Computed values

With r²SCAN+rVV10, we obtain for RbPuSn2F8 (P2/m) an E_above_hull of 81 meV atom⁻¹, a cohesive energy per atom of 4.63 eV/atom, a crystal density of 5.79 g/cc and a DFT+SOC formation energy of -3.064 eV/atom.

Calculations on CaPuV2O8 (I-4m2) with r²SCAN shifted to the HSE06 gap yield an absorption threshold for vertical transitions at α = 1 μm⁻¹ of 3.28 eV, a calculated absorption onset relative to the band gap of 0.01 eV, an absorption threshold for vertical transitions at α = 10 μm⁻¹ of 3.41 eV, a direct absorption coefficient at 589 nm of 0.00 per μm and a theoretical maximum power conversion efficiency of a 0.5 μm thick solar cell from direct absorption of 2.3 %.